Simulation summary

## ZrNbMn₃Si (P3̄m1, no. 164)
r2SCAN results
bulk modulus B: 118 GPa